- ThAuH (space group Cmcm), (100) surface: DFT-r2SCAN work function 3.1 eV
- La16Ni7GaO24F16 (space group P-1): r²SCAN+U (remark: the magnetic order is undecided) magnetization M 0.0 μB/atom